First-principles data

Q: What does r²SCAN+rVV10 give for an antiparallel bilayer of GaSe-type AlS on H-MoTe2 with its upper layer shifted 5/6 of the cell's long diagonal from AbA AccA stacking (sites lettered from the bottom, anions in capitals, strained to a common lattice, AbA BaaB is at 1/3) (remark: not checked against measurements)?
A: The energy relative to AbA BaaB stacking is 43.30 meV per unit cell, the interlayer distance between facing atomic planes is 3.803 angstrom and the potential step (top vacuum minus bottom vacuum) is 56.8 mV.